r2SCAN+rVV10 gives HCOOH adsorbed on a-Si₃N₄ with 4.3 NH₂/nm² and 4.3 NH/nm² (in-plane cell area 1.16 nm²) (remark: not checked against measurements; one patch of a glass that a learned potential made; the slab has a lower form) an adsorption energy of the intact molecule, negative when bound of -1.02 eV.